Calculated properties

We ran r2SCAN meta-GGA on Sr3Rh7Zn2 (space group R-3m) and found that its strontium 4d density of states at the Fermi energy per eV per strontium atom is 0.16, its rhodium 4d density of states at the Fermi energy per eV per rhodium atom is 1.10 and its zinc 3d density of states at the Fermi energy per eV per zinc atom is 0.023.
When Sc12MgFe6 (space group Im-3) is calculated with r2SCAN meta-GGA, the scandium 3d density of states at the Fermi energy per eV per scandium atom is 0.97 and the iron 3d density of states at the Fermi energy per eV per iron atom is 0.60.